First-principles data

## diffusion of the O vacancy along the (100) twin boundary in monoclinic ZrO₂, charge 0
r2SCAN results
remark: this method missed its lab check; not relaxed in its magnetic state
segregation energy referenced to the identical defect in bulk ZrO₂ (negative values favor segregation): 0.04 eV